A complex of vanadium substituting for Si and As substituting for Si in 4H-SiC [P63mc, no. 186] (4H polytype, charge 0, spin 1, on the hexagonal site of Si and the quasi-cubic site of Si, about Cs symmetry, nucleus: As with 4 C at 1.89 to 1.94 Å, part of the defect, 3.17 Å from the atom with the most spin) was studied in HSE06 hybrid DFT (remark: the isotropic part lacks core polarization; in a test radical the isotropic part was over 25% off the all-electron value), where its arsenic-75 hyperfine tensor eigenvalue with the smallest absolute value equals 60.9 MHz, its intermediate-magnitude principal value of the ⁷⁵As hyperfine tensor equals 61.5 MHz and its arsenic-75 hyperfine tensor eigenvalue with the largest absolute value equals 68.1 MHz.
Within HSE06 hybrid DFT, B on Ga's site next to a vacancy of Ga in zinc-blende GaAs [F-43m] (charge -1, spin 1, about Cs symmetry, nucleus: As with 1 B at 2.12 Å and 2 Ga at 2.50 Å, with the most spin) (remark: the isotropic part lacks core polarization; in a test radical the isotropic part was over 25% off the all-electron value) is found to have an arsenic-75 hyperfine tensor eigenvalue with the smallest absolute value of 95.9 MHz, an intermediate-magnitude principal value of the ⁷⁵As hyperfine tensor of 103 MHz and an arsenic-75 hyperfine tensor eigenvalue with the largest absolute value of 303 MHz.